crystal; space group; case; theory; remark; result; lab value
cubic antiperovskite Ba3SnO; -; -; DFT-PBEsol; -; K0 42 GPa; -
Mn2AlGe; I4mm; -; DFT-r2SCAN; doubtful: the cells may be in different spin or electronic states, so their differences needn't come from the stated change; "N(E) within ~0.2 eV of EF 0.588 states/eV per atom; average vF 2.093 10⁵ m/s"; -
Sr3BiBr3; Pm-3m; -; HISS; -; "elastic tensor component C44 12.03 GPa; ν_VRH 0.236; longitudinal acoustic velocity (polycrystalline average) 3.383 km/s; polycrystalline shear wave velocity 1.988 km/s; Debye temperature derived from elastic moduli 193.9 K"; -
Rb2CdF4; I4/mmm; +0.8% equibiaxial strain in (001); DFT-PBEsol; -; "total energy per atom referenced to zero strain 0.575 meV per atom; avg. in-plane stress (+ = tension) 0.589 GPa"; -
Y2ZnIn; P4/mmm; +1.2% strain applied along the [001] axis; DFT-HSE06; -; mean atomic volume 24.8 Å^3/atom; -
MoPt2-type VPt2; Immm; +1% equibiaxial strain in (001); DFT-HSE06; -; "N(E) within ~0.2 eV of EF 0.498 states/eV per atom; average vF 6.439 10⁵ m/s; total energy per atom referenced to zero strain 4.252 meV per atom; avg. in-plane stress (+ = tension) 4.700 GPa"; -
h-BN; P6_3/mmc; +1% strain along [11-20], no Poisson relaxation; DD-RSH-CAM; -; theoretical band gap 6.54 eV; unstrained BN (h-BN, P63/mmc): band gap = 6.1 eV
MgSi; Pnma; -; MS-PBEl; -; N(E) within ~0.4 eV of EF 0.259 states/eV per atom; -
MgPb2Sn2Se5; R3m; -; vdW-DF; -; mean atomic volume 29.4 Å^3/atom; -
Sr2PtSe; P4/mmm; -; DFT-r2SCAN; -; "lowest optical-branch frequency at the BZ center (negative for an imaginary mode) 46.06 cm⁻¹; isotropic average of the lattice thermal conductivity tensor at room temperature 5.519 W/m·K; κL perpendicular to c at room temperature 5.655 W/m·K; lattice contribution to the c-axis thermal conductivity at room temperature 5.249 W/m·K; isotropic average of the lattice thermal conductivity tensor at room temperature in the absence of isotopic disorder 5.634 W/m·K"; -
TiTa7; P4/mmm; -; PET-OMat-S (machine-learned potential); without LO-TO splitting; highest optical phonon frequency at Γ 194 cm⁻¹; -
NiMn; R-3m; -; DFT-r2SCAN; -; lowest optical-branch frequency at the BZ center (negative for an imaginary mode) 86.31 cm⁻¹; -
NbWSnP; Imm2; -; DFT-PBEsol; -; mean atomic volume 17.4 Å^3/atom; -
Sc4AsSe3; Cmmm; -; PET-OMat-S (machine-learned potential); -; mean atomic volume 20.7 Å^3/atom; -
CuIr3; Cmmm; -; PET-MAD-S 1.6 (machine-learned potential); -; "Hill-averaged shear modulus GH 132.7 GPa; E_Hill 336.6 GPa; ν_VRH 0.269; longitudinal acoustic velocity (polycrystalline average) 4.657 km/s; polycrystalline shear wave velocity 2.620 km/s; Debye temperature derived from elastic moduli 362.3 K"; -
ZrW3Ge2; I4mm; -; MVS; -; theoretical band gap 0.00 eV; -